DFT results

Ta₆RhSb (Pm-3), periodic 1/1 multilayer by r²SCAN+SOC (remark: doubtful: it includes the strain energy of another functional's geometry) -> energy of formation -0.18 eV per atom
MnFePtNi₃ (Pmmm), periodic 1/1 multilayer by PET-OMat-S (machine-learned potential) -> energy of formation -0.06 eV per atom
Rb2InGaAs2H2 (P3m1), 1 + 1 superlattice by PBEsol -> energy of formation -0.33 eV per atom
NdCo₂In (Pmma) by PBEsol (remark: doubtful: the run may have ended in a false, metastable or unconverged electronic or spin state) -> energy of formation -0.19 eV per atom
Cu₂InAlS₂TeSe (P1), periodic 1/1 multilayer by PET-MAD-S 1.6 (machine-learned potential) -> energy of formation -0.65 eV per atom
Ni2B (I4/mcm) by MACE-MPA-0 (machine-learned potential) -> energy of formation -0.29 eV per atom [measured: formation enthalpy = -63.8 kJ/mol (tetragonal, 298 K)]
In3AsSb2 (F222) by WC (remark: doubtful: it includes the strain energy of another functional's geometry) -> energy of formation -0.01 eV per atom
Ba3PtPd4Au4 (P2), 2 + 2 superlattice by HSE06 -> energy of formation -0.66 eV per atom